Calculated properties

Q: What does GGA-PBE give for Lu2CdS4 (Fd-3m)?
A: The electron effective mass is 0.22 m_e.

Task: estimate the r²SCAN result for InAl2GaO6 (R3) (remark: without LO-TO splitting).
Answer: ω_max(Γ) 705 cm-1

Task: estimate the r2SCAN+D3(BJ) result for Ga4TeSe2S (P3m1).
Answer: ΔE_f -0.62 eV per atom

Task: estimate the HSE06@PBE result for Cd4ZnHgTe6 (Pm) (+2.25% strain along [010], no Poisson relaxation).
Answer: theoretical minimum vertical band gap 1.020 eV

Task: estimate the WC result for rock-salt SnSb (under uniaxial strain of +2% in the [111] direction) (remark: doubtful: the k-mesh, or the interpolation on it, may be too coarse).
Answer: average DOS within approximately ±0.2 eV of the Fermi level 0.485 states/eV per atom and avg. Fermi velocity v_F 13.03 10⁵ m/s

Task: estimate the MACE-MPA-0 (machine-learned potential) result for Mo2N (R-3m) (under uniaxial strain of +0.75% in the [0001] direction).
Answer: E(ε) − E(0) 0.549 meV per atom and σ (uniaxial, tension positive) 1.984 GPa

Q: What does GGA-PBEsol give for CoSe (P63/mmc) (pressurized to 3 GPa)?
A: The a-axis lattice constant is 3.529 angstrom, the c is 5.074 angstrom, the theoretical density is 8.370 g/cm^3, the mean nearest-neighbour distance is 2.400 angstrom, the min. Se–1NN distance is 2.400 angstrom and the longest Se bond length in the first coordination shell is 2.400 angstrom.
When CoSe (NiAs type, P63/mmc) at ambient pressure is measured, a = 3.629, c = 5.301 Å. When CoSe (freboldite, P63/mmc) at ambient pressure is measured, the density is 7.7 g/cm³ (calculated from X-ray cell).

Q: What does GGA-PBE give for L10 CoPt (P4/mmm)?
A: The ΔE_f is -0.09 eV per atom.

Task: estimate the GGA-PBEsol result for InGaScAlO6 (Cm) (+0.75% biaxial strain in the (001) plane) (remark: doubtful).
Answer: harmonic average of the effective mass of holes over crystal directions 3.158 m_e

Q: What does GGA-PBEsol give for LaCoPS (P4/nmm)?
A: The theoretical density is 6.171 g/cm^3, the mean nearest-neighbour distance is 2.526 angstrom, the a-axis lattice constant is 3.818 angstrom, the c is 9.633 angstrom and the mean Co-site bond distance (CN = 4) is 2.233 angstrom.

Q: What does MACE-MPA-0 (machine-learned potential) give for Cd3Ga2O6 (R3m) (under uniaxial strain of -3% in the [11-20] direction)?
A: The volume per atom is 13.9 A^3/atom.

Q: What does RPBE give for a 2D form of SnO?
A: The electron affinity χ is 3.05 eV.

Task: estimate the HSEsol result for Cu2O (Pn-3m).
Answer: theoretical band gap 2.02 eV
Experimentally, it has a band gap of 2.0 eV (cuprite).

Q: What does GFN1-xTB (tight binding) give for SnSi7C8 (Cm)?
A: The electron effective mass is 0.60 m_e.

Task: estimate the GGA-PBEsol result for ilmenite-type SnMnO3 (remark: not the ground state).
Answer: largest local spin magnetic moment μ_spin 4.436 μB

Q: What does HSE06 give for GeTiO3 (Pm-3m)?
A: The theoretical minimum vertical band gap is 3.167 eV.